When NiSi2 on top of GaP(100) is calculated with r2SCAN with HSE06 band edges (remark: this method failed a lab check: a barrier's change between two contacts on one III–V crystal; this method failed a lab check: a barrier's change between two nitrides or other such compounds on Si or Ge), the n-type barrier height is 1.59 eV and the p-type barrier height is 0.64 eV.